[transition-state theory on r²SCAN+rVV10] (101) surface of α-cristobalite SiO2 with 4.9 Q³ silanols per nm², reaction O-GeCl3* + NH3 → O-GeCl2(NH2)* + HCl (co-reactant's ligand exchange; following O-H* + GeCl4 → O-GeCl3* + HCl; the grafted Ge is bonded to one O of the surface), simulation cell of area 1.63 nm² (remark: this method missed its lab check on barriers; the products lie above the transition state): log10 k for the surface reaction of the adsorbed reactant (k in s⁻¹, 300 °C) = 7.7, log10 k for the surface reaction of the adsorbed reactant (k in s⁻¹, 400 °C) = 8.4